{"formula": "H segregated at the Σ9 (221)[1-10] symmetric tilt grain boundary in fcc Cu", "case": "substituting for Cu 0.7 Å from the boundary plane, one solute atom per 0.77 nm²", "xc": "r2SCAN", "remark": "this method missed its lab check; the solute relaxes over 1 Å off that site", "segregation energy from an interstitial site in bulk Cu (negative if bound) [eV]": 0.42}